First-principles data

According to LDA, ordered LiMg0.5Cd1.5ScTe4 (space group C2, No. 5) (remark: doubtful: it includes the strain energy of another functional's geometry) has an energy of mixing from LiCd2ScTe4 and LiMg2ScTe4 in the I-42m structure of 0.117 meV/atom.